Simulation summary

Calculations on Fe3Mn6GeSi2 (P-3m1, #164) ((0001) biaxial strain, ε_∥ = -2.25%, ε_⊥ = 0) with PBEsol (remark: doubtful) yield a total energy per atom referenced to zero strain of 23.31 meV per atom. With PBE, we obtain for rock-salt LaSb (Fm-3m, #225) ((001) in-plane biaxial strain of +0.5%) a total energy per atom referenced to zero strain of 0.684 meV per atom and a mean in-plane normal stress in the tension-positive convention of 0.665 GPa. Calculations on Sn2Ge5Si (Pm) (+4.5% uniaxial strain along [100]) with PBE yield a total energy per atom referenced to zero strain of 13.98 meV per atom and a uniaxial stress σ (positive in tension) of 3.684 GPa. With r²SCAN, we obtain for TiNbRu4IrAl3 (Amm2, #38) ((100) in-plane biaxial strain of -0.75%) a total energy per atom referenced to zero strain of 2.340 meV per atom and a mean in-plane normal stress in the tension-positive convention of -3.233 GPa.